Simulation summary

Within r²SCAN+rVV10, the gold interstitial in h-boron nitride (P63/mmc, hexagonal) is found to have a distance between Au and its nearest neighbor N in the +1 charge state of 2.13 angstrom, a distance between Au and its nearest neighbor B in the 0 charge state of 2.16 angstrom and a distance between Au and its nearest neighbor B in the -1 charge state of 2.07 angstrom. Within HSE06 hybrid DFT, Au on Si's site in alpha-Si3N4 (P31c) (on the 6c site with 4 N neighbours at a mean 1.74 Å) is found to have a distance between Au and its nearest neighbor N in the -1 charge state of 1.99 angstrom, an Au displacement from the ideal lattice site, charge state -1 of 0.37 angstrom, a distance between Au and its nearest neighbor N in the -2 charge state of 2.02 angstrom, an Au displacement from the ideal lattice site, charge state -2 of 0.38 angstrom, a distance between Au and its nearest neighbor N in the -3 charge state of 2.03 angstrom and an Au displacement from the ideal lattice site, charge state -3 of 0.85 angstrom.